Calculated properties

compound, space group, system, theory, remark, result
β-gallium sesquioxide, -, "missing gallium atom (VGa), on the Ga site with 4 O neighbours at a mean 1.84 Å, net spin 3 μB at charge +2 and 2 μB at charge +1", DFT (r2SCAN), the same atoms are lower as another defect; the spin is unsure; one charge would lose its carrier to a band, mass-weighted displacement ΔQ between the charge states (+2/+1) 7.21 amu^½ Å; largest displacement of an atom between the charge states (+2/+1) 0.65 Å
alpha-quartz silicon(IV) oxide, -, "selenium atom occupying an oxygen lattice site (SeO), net spin 2 μB at charge +2 and 1 μB at charge +1, in a metastable form at charge +2", hybrid DFT (HSE06), -, mass-weighted displacement ΔQ between the charge states (+2/+1) 8.69 amu^½ Å; largest displacement of an atom between the charge states (+2/+1) 1.14 Å
hafnium zirconate, Pc, "platinum atom occupying a hafnium lattice site (PtHf), net spin 1 μB at charge -1 and 0 μB at charge -2, in a metastable form at charge -1", DFT (r2SCAN), -, mass-weighted displacement ΔQ between the charge states (-1/-2) 2.80 amu^½ Å; largest displacement of an atom between the charge states (-1/-2) 0.41 Å
ferroelectric orthorhombic hafnium(IV) oxide, -, "missing oxygen atom (VO), on the O site with 4 Hf neighbours at a mean 2.18 Å, net spin 1 μB at charge +1 and 0 μB at charge 0, in a metastable form at charge +1", DD-r²SCAN, -, mass-weighted displacement ΔQ between the charge states (+1/0) 3.18 amu^½ Å; largest displacement of an atom between the charge states (+1/0) 0.11 Å
indium gallium zinc oxide, P2/m, "oxygen–gallium divacancy (VO–VGa), with its cations ordered, on the O site with 2 Ga + 2 Zn neighbours at a mean 1.99 Å, net spin 2 μB at charge +1 and 1 μB at charge 0", hybrid DFT (HSE06), one charge is never the lowest (negative U), mass-weighted displacement ΔQ between the charge states (+1/0) 3.20 amu^½ Å; largest displacement of an atom between the charge states (+1/0) 0.23 Å
beta-trisilicon tetranitride, -, "selenium atom occupying a nitrogen lattice site (SeN), on the N site with 3 Si neighbours at a mean 1.73 Å, net spin 1 μB at charge 0 and 0 μB at charge -1", HISS, one charge is never the lowest (negative U), mass-weighted displacement ΔQ between the charge states (0/-1) 2.25 amu^½ Å; largest displacement of an atom between the charge states (0/-1) 0.38 Å
zinc-blende GeSi, F4̄3m, "missing germanium atom (VGe), an ordered alloy, net spin 2 μB at charge -2 and 1 μB at charge -3", DFT (r2SCAN), the same atoms are lower as another defect; the spin is unsure; it has rearranged away from the named sites, mass-weighted displacement ΔQ between the charge states (-2/-3) 11.50 amu^½ Å; largest displacement of an atom between the charge states (-2/-3) 1.78 Å
diamond cubic elemental silicon, Fd3̄m, "monovacancy (VSi), net spin 1 μB at charge -1 and 0 μB at charge -2", HISS, the spin is unsure, mass-weighted displacement ΔQ between the charge states (-1/-2) 6.48 amu^½ Å; largest displacement of an atom between the charge states (-1/-2) 0.85 Å
diamond (carbon), -, "substitutional nickel (NiC), net spin 2 μB at charge 0 and 3 μB at charge -1", DD-r²SCAN, the spin is unsure, mass-weighted displacement ΔQ between the charge states (0/-1) 0.81 amu^½ Å; largest displacement of an atom between the charge states (0/-1) 0.08 Å
alpha-aluminum(III) oxide, R3̄c, "selenium atom occupying an oxygen lattice site (SeO), net spin 0 μB at charge +6 and 1 μB at charge +5", DFT (r2SCAN), it has rearranged away from the named sites; an unsure charge correction; one charge would lose its carrier to a band, mass-weighted displacement ΔQ between the charge states (+6/+5) 2.92 amu^½ Å; largest displacement of an atom between the charge states (+6/+5) 0.35 Å
"near-interfacial V_O in model 2 of an amorphous SiO₂/InGaZnO₄ bilayer, both layers amorphous", -, "5.7 Å into the amorphous SiO2 from interface 2, at a site bonded to 2 Si", hybrid DFT (HSE06), one site in one model; this method missed its lab check; includes rebonding, mass-weighted displacement ΔQ between the charge states (+2/0) 19.3 amu^½ Å
wurtzite gallium mononitride, P6₃mc, "silver atom occupying a gallium lattice site (AgGa), net spin 2 μB at charge 0 and 1 μB at charge -1", hybrid DFT (HSE06), -, mass-weighted displacement ΔQ between the charge states (0/-1) 1.34 amu^½ Å; largest displacement of an atom between the charge states (0/-1) 0.08 Å
O vacancy close to the Si(001)/HfO₂ interface, -, "5.2 Å into the amorphous HfO2 from interface 2, the lower (001) face of Si against HfO2, at a site bonded to 3 Hf", hybrid DFT (HSE06), one site in one model; one charge is only metastable; the glass itself may hold the carrier; the defect moves or rebonds away from this site; a nearby site is lower; a lower structure may be missing; this method missed its lab check; includes rebonding, mass-weighted displacement ΔQ between the charge states (+2/0) 22.3 amu^½ Å
an O vacancy near the interface of amorphous HfO2 on amorphous InGa3Zn2O8, -, "5.0 Å into the amorphous InGa3Zn2O8 from interface 2, at a site bonded to 2 Ga + 1 In", hybrid DFT (HSE06), one site in one model; one charge is only metastable; the glass itself may hold the carrier; a nearby site is lower; a lower state of another sort isn't counted; includes a wider rearrangement of the stack; not converged with the cell's size; a lower structure may be missing; this method missed its lab check; includes rebonding, mass-weighted displacement ΔQ between the charge states (+2/0) 37.9 amu^½ Å
V_O near the nitrided SiO₂/polar-face 4H-SiC interface, -, "5.5 Å into the amorphous SiO2 from interface 1, the Si face, (0001), of 4H-SiC against nitrided SiO2, at a site bonded to 2 Si", hybrid DFT (HSE06), one site in one model; one charge is only metastable; not converged with the cell's size; this method missed its lab check; includes rebonding, mass-weighted displacement ΔQ between the charge states (+1/0) 17.1 amu^½ Å
4H-carborundum, -, "titanium atom occupying a silicon lattice site (TiSi), on the quasi-cubic site of Si, net spin 0 μB at charge 0 and 1 μB at charge -1", hybrid DFT (HSE06), -, mass-weighted displacement ΔQ between the charge states (0/-1) 0.86 amu^½ Å; largest displacement of an atom between the charge states (0/-1) 0.09 Å
H interstitial near the amorphous Al₂O₃/amorphous InGaZnO₄ interface, -, "1.7 Å into the amorphous InGaZnO4 from interface 1, bonded to 1 O at charge +1, bonded to 2 In at charge -1", hybrid DFT (HSE06), one site in one model; one charge is only metastable; the glass itself may hold the carrier; its depth differs with its charge; this method missed its lab check; includes rebonding, mass-weighted displacement ΔQ between the charge states (+1/-1) 8.7 amu^½ Å
wurtzite AlN, P63mc, "Ca on Al's site, net spin 2 μB at charge +1 and 1 μB at charge 0", hybrid DFT (HSE06), -, mass-weighted displacement ΔQ between the charge states (+1/0) 1.43 amu^½ Å; largest displacement of an atom between the charge states (+1/0) 0.14 Å
monoclinic zirconium(IV) oxide, P2₁/c, "rhodium atom occupying a zirconium lattice site (RhZr), net spin 1 μB at charge 0 and 0 μB at charge -1", HISS, -, mass-weighted displacement ΔQ between the charge states (0/-1) 1.27 amu^½ Å; largest displacement of an atom between the charge states (0/-1) 0.11 Å
oxygen interstitial close to the SiO₂/Si₃N₄ interface, -, "2.9 Å into the amorphous Si3N4 from interface 1, bonded to 2 Si at charge +1, bonded to 2 Si at charge -2", hybrid DFT (HSE06), one site in one model; includes a wider rearrangement of the stack; this method missed its lab check; includes rebonding, mass-weighted displacement ΔQ between the charge states (0/-2) 13.9 amu^½ Å
ZB indium monophosphide, -, "oxygen atom occupying a phosphorus lattice site (OP), net spin 0 μB at charge +1 and 1 μB at charge 0", HISS, -, mass-weighted displacement ΔQ between the charge states (+1/0) 1.38 amu^½ Å; largest displacement of an atom between the charge states (+1/0) 0.05 Å